crystal  space group  case  method  remark  work function [eV]
MnFe4Al3  P4/mmm  (110) face, 4.0 Å film  DFT-r2SCAN  doubtful  4.29
TiPtAu  I4mm  (110) face, 9.4 Å film  TASK  -  4.29
CaCo2Sn2  I4/mmm  (101) face, 11.7 Å film  WC  -  3.96
Sc4ZrNi5  P4/mmm  (110) face, 8.8 Å film  DFT-HSE06  -  3.48